LDA gives intermetallic Ti₄CuNiAl₆ [P3̄m1] a net magnetic moment μ of 0.00 μB per atom.
r²SCAN predicts that the (11-20) surface of MoRuIrO6 [P3m1] (6.9 Å film) (remark: doubtful) has a net magnetic moment μ of 0.11 μB per atom.
LDA gives a (001)-oriented surface of intermetallic FePt₂ [I4/mmm] (5.7 Å film) a net magnetic moment μ of 1.29 μB per atom.
PBEsol+SOC predicts that the (100) surface of Ce2Pd2Cd [P4/mbm] (3.8 Å film) has a net magnetic moment μ of 0.44 μB per atom.
r²SCAN gives a (100)-oriented surface of CsGdTe₄ (cesium gadolinium telluride) [P4/nbm] (13.5 Å film) a net magnetic moment μ of 1.17 μB per atom.
vdW-DF2 predicts that cubic strontium manganese trioxide has a net magnetic moment μ of 0.60 μB per atom.
r²SCAN gives a slab model of the (100) surface of intermetallic Mn₂Hg₅ (about 10 Å thick, with Cd for the outermost Hg) a net magnetic moment μ of 1.20 μB per atom.
r²SCAN predicts that a (110)-oriented surface of FeCr₂Se₄ (iron chromium selenide) [C2/m] (6.8 Å film) has a net magnetic moment μ of 1.22 μB per atom.